First-principles data

(0001) face of beta-Si3N4 carrying 6.0 NH2 and 6.0 NH groups per square nanometer, etch step (*N)2(*NH)Hf(NH2) + HF(g) + H2O(g) → (*N)2(*NH)HfF + H2O(g) + NH3(g) (HF replacing NH2, with H2O as the proton's relay; Hf in place of the reacting Si atom; the site also has a dative bond to *NH), simulation cell of 1.50 nm² / RPBE//r²SCAN+rVV10 (remark: r2SCAN+rVV10 missed its lab check on barriers; a barrierless path may exist; a higher saddle may lie on the way; the saddle covers only a later part of the step; the saddle covers only part of the step; the saddle may be that of another motion) / reverse barrier (from the adsorbed products) 0.35 eV
oxidation of the Ga–N bond in the GaN cluster model Ga(OH)2(H2O)-NH2 by H2O2 in aqueous solution, microsolvated by 3 additional H2O, c(etchant) = 1 mol/L, oxidation in multiple steps / ωB97M-V/C-PCM//B3LYP-D4 (remark: this method missed its lab check; includes the metal's uptake of water; the metal may hold too few waters) / Gibbs energy of the reactant complex relative to the separated reactants (25 °C) 5.8 kJ/mol / Gibbs energy of the first transition state relative to the separated reactants (Ga-O forms and 2 H transfers, 25 °C) 59.5 kJ/mol / Gibbs energy of the intermediate relative to the separated reactants (with the bond whole and a new group other than water on the metal, 25 °C) 8.9 kJ/mol / Gibbs energy of the product complex relative to the separated reactants (25 °C) -88.2 kJ/mol
the reactant complex of the gas-phase insertion MoO2Cl2 + SiCl2 → MoO2(SiCl3)Cl, singlet / ωB97X-D3(BJ) / Mo-Cl distance (bond that the reaction breaks) 2.22 Å / Mo-Cl Mayer bond order (bond that the reaction breaks) 1.11 / Mo-Si distance (bond that the reaction forms) 3.16 Å / Mo-Si Mayer bond order (bond that the reaction forms) 0.12 / Si-Cl distance (bond that the reaction forms) 4.18 Å / Si-Cl Mayer bond order (bond that the reaction forms) 0.00
α-cristobalite SiO2(101) slab with single (Q3) silanols at a coverage of 4.9 nm⁻², C atom (in C7H13HfN2; bonded to H, 2 C and Hf; one of 5 alike) of the adsorbed product of the step O-Hf(C5H5)(NMe2)2* + NH3 → O-Hf(C5H5)(NH2)(NMe2)* + HNMe2 (earlier: HfCp(NMe2)3 binds at O-H and loses NMe2 as HNMe2), coverage = 0.61/nm2 / HSE06 ΔSCF on r²SCAN+rVV10 geometries (remark: its lab check passed, but had no case like this; the product may have lower forms) / core-level C 1s binding energy (from the vacuum level of the adsorbate-free surface, calibrated to one measured line) 290.64 eV
alpha-Al2O3, Cl–Ge complex (Cl_O–Ge_Al), charge 0, atom: Ge with 5 O at 1.95 to 2.42 Å and 1 Cl at 2.46 Å, part of the defect / r²SCAN / Bader charge of Ge (ground state) 1.36 e
gas-phase ion-pair process e⁻ + Ga(OH)3 → Ga(OH)2⁺ + OH⁻ + e⁻ / B2GP-PLYP-D3(BJ)//ωB97X-D3(BJ) (remark: not checked against measurements) / thermochemical threshold energy at 0 K 10.35 eV
isolated neutral Cu–Ta atom pair, head-on approach along the lowest potential curve found, at the stated c.m. energy / scalar-relativistic MP2 (remark: not checked against measurements) / distance of closest approach (at 300 eV) 0.855 Å
low-density a-InGaZnO4 model with ρ = 4.75 g·cm⁻³, O atom (bonded to 2 In and 1 Ga; 3.99 Å from the defect) at an O vacancy (charge +2; the missing O was bonded to 1 In, 1 Ga and 1 Zn; nearest metals Zn at 2.0 Å, In at 2.3 Å, Ga at 2.9 Å, Zn at 3.2 Å and Ga at 3.3 Å) / LAK on r²SCAN geometries (remark: such values missed their lab check; a learned potential made the glass) / quadrupole coupling C_Q of ¹⁷O 4.06 MHz
ZnO (P63mc) with Si on 2.78% of the Zn sites (1.2×10²¹ cm⁻³), periodic array of neutral dopants, at the undoped r2SCAN lattice, no spin-orbit coupling / TASK on r²SCAN geometries (remark: the same calculation in HSE06 missed its lab check) / Fermi level above the valence band edge 3.496 eV / rise of the absorption edge 1.648 eV / optical effective mass of the electrons 0.549 m_e / unscreened plasma energy 2.43 eV
CN* → C* + N* on Al/Rh-terminated RhAl(110) / r²SCAN+rVV10//rev-vdW-DF2 (remark: the same calculation in rev-vdW-DF2 missed its lab check) / activation barrier from the adsorbed reactant 2.87 eV
the aqueous cleavage of the Si-F bond of SiH2(SiH3)-F (a cluster model of silicon after a halogen's etch) by water (helped by HF), 3 further explicit waters, etchant at 1 mol/L, associative path / r²SCAN-D4/SMD//B3LYP-D4 (remark: this method missed its lab check) / Gibbs energy of the reactant complex relative to the separated reactants (25 °C) 27.4 kJ/mol / Gibbs energy of the intermediate relative to the separated reactants (adduct, 25 °C) 32.3 kJ/mol / Gibbs energy of the second transition state relative to the separated reactants (Si-F breaks and 2 H transfers, 25 °C) 54.8 kJ/mol / Gibbs energy of the product complex relative to the separated reactants (25 °C) 34.0 kJ/mol
first transition state in the aqueous cleavage of the Si-H bond of Si(SiH3)(NH2)(OH)-H (a cluster model of silicon with nitrogen) by F⁻, 3 further explicit waters, etchant at 1 mol/L, associative path; at this point: Si-F forms / B3LYP-D4/C-PCM / Si-H distance (bond to the leaving group) 1.499 Å / magnitude of the imaginary frequency 123 cm-1 / Si-F distance (forming bond) 2.447 Å / angle between the forming bond and the bond to the leaving group 174 degrees
R3m InGaZnO4 with 25% of the Zn atoms replaced by Lu (3.1×10²¹ cm⁻³), Ga and Zn on separate crystal planes, periodically arranged neutral dopants, cell fixed to the undoped r2SCAN one, spin-orbit interaction omitted / TASK on r²SCAN geometries (remark: not checked against measurements) / Fermi level above the conduction band edge (undoped host with as many electrons in jellium) 1.933 eV
gas-phase reaction AlBr3(NH2Me) → AlBr3 + MeNH2 / a collision-limit estimate on ωB97M(2)//PBE0-D3(BJ) (remark: not checked against measurements) / log10 of an upper bound on the high-pressure rate constant in s⁻¹ (200 °C) -0.6 / log10 of an upper bound on the high-pressure rate constant in s⁻¹ (300 °C) 2.7 / log10 of an upper bound on the high-pressure rate constant in s⁻¹ (400 °C) 5.0
amorphous gallium zinc oxide (Ga:Zn = 1:2 in atomic ratio) with interstitial hydrogen, sample #6, 156 atoms / HISS + transition-state theory with r²SCAN prefactors (remark: a learned potential made the glass; the activation energy is too high, to judge by measurements; a lower path may be missing) / log10 of the defect's diffusivity in cm²/s (charge +1, at 100 °C) -18.2 / log10 of the defect's diffusivity in cm²/s (charge +1, at 200 °C) -14.6 / log10 of the defect's diffusivity in cm²/s (charge +1, at 300 °C) -12.2 / log10 of the defect's diffusivity in cm²/s (charge +1, at 400 °C) -10.5
amorphous In-Ga-Zn oxide (In:Ga:Zn = 1:1:2), Zn atom (bonded to 5 O; 3.51 Å from the defect) at an O vacancy (charge +2; the missing O was bonded to 2 In and 2 Zn; nearest metals Zn at 2.0 Å, In at 2.4 Å, In at 2.4 Å, Zn at 3.0 Å and Ga at 3.4 Å) / r²SCAN (remark: such values missed their lab check; a learned potential made the glass; includes a lasting rearrangement of the glass) / quadrupole coupling C_Q of ⁶⁷Zn -20.7 MHz / field-gradient asymmetry η 0.88